Calculated properties

r2SCAN predicts that interstitial H next to interstitial H in 3C-SiC [F-43m] (3C polytype, charge 0, Cs symmetry, local vibrational mode: the highest of 5, mainly a stretch of C-H) has a share of the mode's kinetic energy (on the defect's H nearest to C) of 0.95, a share of the mode's kinetic energy (on a C 1.08 Å from the defect's H) of 0.05 and an angle of the motion from a ⟨111⟩ direction (for the defect's H nearest to C) of 5 degrees.
r2SCAN gives a phosphorus-on-indium antisite defect paired with substitutional beryllium on the indium site in indium monophosphide (charge -1, Cs symmetry, local vibrational mode: the 8th highest of 13 found about its light atoms, mostly of atoms other than the defect's Be and P, in a phonon gap) (remark: further local modes may be missing; the cell may be too small) a share of the mode's kinetic energy (on the defect's Be) of 0.04, a share of the mode's kinetic energy (on a P 2.24 Å from the defect's Be, the lower in share of 2 such) of 0.03 and a share of the mode's kinetic energy (on the defect's P) of 0.02.